At the r2SCAN+rVV10 level, zinc-blende gallium(III) nitride [F-43m] shows a γ_(001) for the most stable termination of 2.863 J/m^2 and a work function of the most stable (001) termination of 4.45 eV. According to r2SCAN, zinc-blende GeSi [F-43m] has a γ_(001) for the most stable termination of 1.156 J/m^2 and a work function of the most stable (001) termination of 4.84 eV. According to r2SCAN+rVV10, PrPt5 [P6/mmm] (face: (0 0 1)) has a γ_(001) for the most stable termination of 2.01 J/m^2 and a work function of the most stable (001) termination of 3.00 eV. At the r2SCAN+rVV10 level, AgBiOSe [P4/nmm] shows a γ_(001) for the most stable termination of 0.675 J/m^2. According to r2SCAN+rVV10, pyrochlore calcium pyrotantalate has a γ_(001) for the most stable termination of 1.523 J/m^2. According to r2SCAN+rVV10, AgZn2InTe4 [I-42m] has a γ_(001) for the most stable termination of 0.415 J/m^2. At the r2SCAN level, AgHg2InTe4 [I-42m] (face: (0 0 1)) shows a γ_(001) for the most stable termination of 0.13 J/m^2. According to r2SCAN+rVV10, Bi2Mg4O9 [P-3c1] (face: (0 0 1)) has a γ_(001) for the most stable termination of 1.04 J/m^2. At the r2SCAN level, Ta2V3Si [P63/mmc] (face: (0 0 1)) shows a γ_(001) for the most stable termination of 2.35 J/m^2. At the r2SCAN level, Zr4GaC3 [P63/mmc] (face: (0 0 1)) shows a γ_(001) for the most stable termination of 1.96 J/m^2 and a work function of the most stable (001) termination of 4.49 eV. According to r2SCAN, L12 MnPd3 [Pm-3m] (face: (0 0 1)) has a γ_(001) for the most stable termination of 1.63 J/m^2 and a work function of the most stable (001) termination of 4.93 eV. According to r2SCAN, Fe3GaSi2 [P6/mmm] (face: (0 0 1)) has a γ_(001) for the most stable termination of 1.14 J/m^2 and a work function of the most stable (001) termination of 4.93 eV. According to r2SCAN+rVV10, AgCu2AsTe4 [I-42m] has a γ_(001) for the most stable termination of 0.344 J/m^2 and a work function of the most stable (001) termination of 4.69 eV. At the r2SCAN level, BaRhSb2 [Cmcm] (face: (0 0 1)) shows a γ_(001) for the most stable termination of 0.52 J/m^2. According to r2SCAN+rVV10, Hf2MoIn [P4/mmm] (face: (0 0 1)) has a γ_(001) for the most stable termination of 1.44 J/m^2 and a work function of the most stable (001) termination of 4.07 eV. According to r2SCAN+rVV10, Ca2Ag2Hg [C2/m] (face: (0 0 1)) has a γ_(001) for the most stable termination of 0.77 J/m^2 and a work function of the most stable (001) termination of 2.93 eV.